DFT results

Within HSE06, K4CdAsP (space group R3m) (remark: doubtful: it includes the strain energy of another functional's geometry) is found to have a ΔH_mix relative to K4CdAs2 (R-3m) and K4CdP2 (R-3m) of 0.990 meV per atom.
Hf3TaO (space group Pm-3m) (+3% uniaxial strain parallel to [110]) was studied in r2SCAN, where its electronic DOS in a window of about ±0.2 eV centered on the Fermi energy equals 0.454 states/eV per atom, its E(ε) − E(0) equals 10.50 meV per atom and its σ_uniaxial (tensile > 0) equals 6.393 GPa.
TiNbCu (space group P4/nmm) was studied in PET-OMat-S (machine-learned potential), where its formation enthalpy equals -0.1 eV per atom.
Pb2MgSnTe4 (space group R-3m) was studied in MACE-MPA-0 (machine-learned potential), where its mean atomic volume equals 33 Å^3/atom.
Ba2HfPtO6 (space group Fm-3m) was studied in r2SCAN, where its density ρ equals 9.007 g/cm^3, its nearest-neighbor distance averaged over all atoms equals 2.204 Å, its cell parameter a equals 8.187 Å and its average distance d_avg from Ba to the 5 nearest atoms equals 2.895 Å.
CsRbCdZnF6 (space group F-43m) was studied in CAM-B3LYP, where its bulk modulus B equals 71 GPa.
Within r2SCAN, ordered Ti0.25Hf0.25Zr0.5 (space group P4/mmm) is found to have a 300 K lattice-scattering resistivity in the basal plane of 41.78 μΩ-cm, a ρph(300 K) along c of 43.62 μΩ-cm, a λe-ph of 1.279 and a mean free path of electrons at 300 K of 1.753 nm.
Within PBEsol, Mo2RuNi (space group P4/mmm) (remark: without LO-TO splitting) is found to have a maximum zone-center phonon frequency (no LO-TO splitting) of 240 cm^-1.